## Co2TiIn (P63/mmc), (10-12) surface
r2SCAN results
surface energy: 1.7 J/m²

## MgNi3Pd4 (P4/mmm, no. 123), (001)-oriented surface
r2SCAN results
surface energy: 1.6 J/m²

## CuAl2PN4 (Pnma), (100) surface
r2SCAN results
surface energy: 1.9 J/m²

## Al2Os3ReTa2 (Pn-3m, no. 224), (310)-oriented surface
r2SCAN results
surface energy: 3.5 J/m²

## B2CoMn (Pmc21, no. 26), (112)-oriented surface
r2SCAN results
surface energy: 2.2 J/m²

## Al4CuNi3 (P4/mmm, no. 123), (001)-oriented surface, without spin polarization
r2SCAN results
surface energy: 1.8 J/m²

## Ca5Co6LaN6 (C222, no. 21), (111)-oriented surface
r2SCAN results
surface energy: 1.5 J/m²

## antiperovskite CCo3Mg (Pm-3m, no. 221), (100)-oriented surface
r2SCAN results
surface energy: 2.1 J/m²